When La$_4$SiTe$_2$Se (P2/m) is calculated with r2SCAN+rVV10, the unscreened free-carrier plasma energy ħω_p is 3.21 eV, the lowest of the three principal unscreened plasma energies is 2.82 eV, the ħω of the lowest plasmon is 1.22 eV, the width Δ(ħω) of the transparency band above the plasmon is 0.00 eV, the opaque-surface solar absorptance α$_{sol}$ is 64 % and the T$_{lum}$ (film thickness 10 nm) is 56 %.

We ran r2SCAN+U+rVV10 on Tl3Mn2SnCl9 (P-3m1) and found that its thallium 6s occupation number per atom is 2.0, its centre of gravity of the occupied Tl 6s states with respect to the top of the valence band is -4.38 eV, its thallium 6p occupation number per atom is 0.6, its manganese 3d occupation number per atom is 5.2, its centre of gravity of the occupied Mn 3d states with respect to the top of the valence band is -3.46 eV and its tin 5s occupation number per atom is 1.9.

We ran r2SCAN on La2CoCuC (P4/mmm) and found that its L* value is 79, its a* value is -3, its CIELAB b* is 9 and its CIE 1976 a,b chroma is 9.

When RbUOCl$_4$ (C2/m) is calculated with HSE06, the computed E$_{gap}$ is 3.8 eV.

When YRhSb (Pnma) is calculated with r2SCAN, the reflectivity at 450 nm is 41 %, the reflectivity at 550 nm is 40 %, the reflectivity at 633 nm is 41 % and the reflectivity at 650 nm is 41 %.

When Ni2PtAl3 (P-3m1) is calculated with r2SCAN, the average interband contribution to Im(ε) in the 800–2500 nm range is 7.4.

When Hf3VGa2N2 (P3m1) is calculated with r2SCAN, the mean Bader basin volume V$_{Bader}$ of Hf is 13.6 Å³, the mean Bader basin volume V$_{Bader}$ of V is 10.4 Å³, the mean Bader basin volume V$_{Bader}$ of Ga is 21.4 Å³ and the mean Bader basin volume V$_{Bader}$ of N is 11.5 Å³.

We ran r2SCAN+rVV10 on Ga3AlSe4 (P63mc) and found that its electron effective mass m* is 0.49 m_0.

When Ti2SnS4 (C2/m) is calculated with HSE06, the computed E$_{gap}$ is 0.0 eV.

We ran r2SCAN+rVV10 on Na$_2$LaAcS$_4$ (P2/m) and found that its mean Bader basin volume V$_{Bader}$ of Na is 9.8 Å³, its mean Bader basin volume V$_{Bader}$ of La is 21.3 Å³, its mean Bader basin volume V$_{Bader}$ of Ac is 24.4 Å³ and its mean Bader basin volume V$_{Bader}$ of S is 35.7 Å³.

We ran r2SCAN on Hf$_2$TiNbN (P4/mmm) and found that its mean atoms-in-molecules (AIM) charge on Hf is 1.01 e, its mean atoms-in-molecules (AIM) charge on Ti is 1.04 e, its mean atoms-in-molecules (AIM) charge on Nb is -1.05 e and its mean atoms-in-molecules (AIM) charge on N is -2.02 e.

When AgZrVO5 (C2/c) is calculated with r2SCAN, the shortest V–O bond length is 1.70 Å, the shortest Zr–O bond length is 2.03 Å and the shortest Ag–O bond length is 2.22 Å.

When LiCaPaS$_4$ (Imma) is calculated with r2SCAN+rVV10, the Ca quadrupolar coupling magnitude is 1.21 MHz, the highest-frequency Ca NQR line is 0.258 MHz, the electric field gradient (EFG) V$_{zz}$ at protactinium nuclei is 22.2 ×10²¹ V/m² and the asymmetry parameter η of the Pa EFG tensor is 0.54.

We ran r2SCAN on V$_2$MoPt (P4/mmm) and found that its mean atoms-in-molecules (AIM) charge on V is 0.95 e, its mean atoms-in-molecules (AIM) charge on Mo is -0.47 e and its mean atoms-in-molecules (AIM) charge on Pt is -1.42 e.

When VFePd$_4$ (P4/mmm) is calculated with r2SCAN, the elastic modulus c$_{11}$ is 282 GPa, the elastic modulus c$_{12}$ is 90.0 GPa, the elastic modulus c$_{13}$ is 141 GPa, the elastic modulus c$_{33}$ is 245 GPa, the elastic modulus c$_{44}$ is 88.7 GPa and the elastic modulus c$_{66}$ is 33.2 GPa.

We ran r2SCAN on Ta$_2$WB$_2$ (P4/mbm) and found that its modulus of rigidity (G) is 224 GPa, its elastic modulus is 539 GPa, its Poisson's ratio (μ) is 0.21, its density is 15.5 g/cc, its bulk modulus is 306 GPa and its universal anisotropy index (5G_V/G$_R$ + K$_V$/K$_R$ − 6) is 0.06.

We ran r2SCAN on Co$_4$Al$_{11}$ (P-1) and found that its bulk modulus B$_0$ is 138 GPa.

We ran r2SCAN on Hf$_8$Zr$_3$ (R-3m) and found that its Hf 5d partial density of states at the Fermi level per eV per Hf atom is 1.12 and its Zr 4d partial density of states at the Fermi level per eV per Zr atom is 1.20.

When C$_4$H$_3$KO$_4$ (Pbcm) is calculated with r2SCAN+rVV10 shifted to the HSE06 gap, the n$_a$(589 nm) is 1.55, the refractive index at 589 nm for light polarized along b is 1.51 and the refractive index n$_c$ at 589 nm is 1.89.

We ran r2SCAN on Ga$_2$GeSe (I-42d) and found that its mean atoms-in-molecules (AIM) charge on Ga is 0.61 e, its mean atoms-in-molecules (AIM) charge on Ge is -0.41 e and its mean atoms-in-molecules (AIM) charge on Se is -0.82 e.

When Ba$_3$Zn$_4$Sn$_2$ (C2/m) is calculated with r2SCAN, the bulk modulus B$_0$ is 36 GPa.

When Mg$_3$Ag$_7$Ga$_2$ (I4/mmm) is calculated with r2SCAN, the wavelength of the reflectance dip is 410 nm and the dip reflectivity R$_{dip}$ is 61 %.

We ran r2SCAN on Sr$_2$P$_2$TeO$_9$ (P-1) and found that its computed minimum direct band gap is 4.14 eV and its computed SOC-corrected band gap is 4.07 eV.

We ran r2SCAN on Ca$_2$Pd$_4$AuSn$_3$ (P-4m2) and found that its product of resistivity and electron mean free path along the least favourable axis is 30.0 ×10⁻¹⁶ Ω m².

When YRu2Ga3 (Cmcm) is calculated with r2SCAN, the yttrium 4d occupation number per atom is 1.9, the occupied Y 4d band centre relative to E$_F$ is -2.19 eV, the ruthenium 4d occupation number per atom is 7.5, the occupied Ru 4d band centre relative to E$_F$ is -2.13 eV, the gallium 4s occupation number per atom is 1.0 and the occupied Ga 4s band centre relative to E$_F$ is -6.90 eV.

When Mg$_3$Cu$_2$ (P-3m1) is calculated with r2SCAN, the electronic DOS at the Fermi energy is 0.46 per eV per atom.

When Zr$_3$MnGa$_3$ (C2/m) is calculated with r2SCAN, the electronic DOS at the Fermi energy is 0.47 per eV per atom.

When C$_{16}$H$_{12}$CdN$_6$O$_4$ (C2/c) is calculated with r2SCAN+rVV10, the cadmium 4d occupation number per atom is 10, the centre of gravity of the occupied Cd 4d states with respect to the top of the valence band is -6.95 eV, the carbon 2p occupation number per atom is 2.5, the centre of gravity of the occupied C 2p states with respect to the top of the valence band is -5.75 eV, the oxygen 2p occupation number per atom is 4.8 and the centre of gravity of the occupied O 2p states with respect to the top of the valence band is -3.61 eV.

We ran r2SCAN on CaY$_3$Au$_4$ (R-3m) and found that its imaginary part of the interband dielectric function at 3 eV is 7.2 and its imaginary part of the interband dielectric function at 5 eV is 6.3.

We ran r2SCAN on SrPd$_2$Ag$_3$ (P6/mmm) and found that its product of resistivity and electron mean free path along the least favourable axis is 16.4 ×10⁻¹⁶ Ω m².

We ran r2SCAN+rVV10 shifted to the HSE06 gap on C$_6$H$_8$MnN$_2$O$_4$S (Cmcm) and found that its E$_{onset}$ (direct absorption, α = 1/μm) is 4.11 eV, its computed absorption onset relative to the band gap is 0.00 eV, its E$_{onset}$ (direct absorption, α = 10/μm) is 4.31 eV, its α$_{direct}$ at λ = 589 nm is 0.00 per μm and its limiting efficiency of a 0.5-micrometre-thick solar cell based on the direct absorption spectrum is 0.0 %.

When Ba7Zr(BO3)6 (R-3) is calculated with r2SCAN, the B/G is 1.92, the v$_l$ is 4.51 km s⁻¹, the v$_t$ is 2.50 km s⁻¹, the mean sound speed is 2.79 km s⁻¹, the Debye temperature is 336 K and the minimum phonon thermal conductivity is 0.87 W/mK.